* deprotonation of [TaF(OH)4(H2O)] to [TaF(OH)5]⁻ and H⁺ in aqueous solution: LC-ωPBE-D3(BJ)/SMD//B3LYP-D4 with no outer waters and a literature proton hydration energy (remark: the same calculation in ωB97M-V/SMD missed its lab check; the method's mean absolute error on like measurements is 4.1 log units) pKa at 25 °C 6.2
* bare Mo(110), reaction GaMe3 → GaMe2* + Me* (GaMe3 = trimethylgallium) at a full inhibitor layer of (dimethylamino)trimethylsilane (bound by SiMe3(NMe2) → SiC5H14N* + ½ H2; 2.0 per nm²), less one molecule per cell,, 1.54 nm² cell, gas at 10 Pa: transition-state theory on optB88-vdW//r2SCAN+rVV10 (remark: not checked against measurements; from a constrained structure, not a true saddle; the true top may be higher; with estimated vibrations) log10 of the net rate per site in s⁻¹, ignoring competing reactions (150 °C) 4.4, log10 of the net rate per site in s⁻¹, ignoring competing reactions (250 °C) 4.3, log10 of the net rate per site in s⁻¹, ignoring competing reactions (350 °C) 4.3
* cyclo[CH2CH2CH2CH2CH2CH2]* + * → cyclo[CH2CH2CH2CH2CH2CH]* + H* over Ru(10-11): harmonic transition-state theory on RPBE//rev-vdW-DF2 log10 of the backward rate constant in s⁻¹ (300 °C, per site at unit coverages) 8.7, log10 of the reaction probability per collision from the gas (300 °C) -11.2
* wurtzite-type GaN with lanthanum substituted on 8.33% of the cation sites, (0001) film at -1% biaxial strain, one quasi-random Ga44La4N48 cell: PBEsol (remark: not checked against measurements) longitudinal sound speed along c at open circuit 7.31 km/s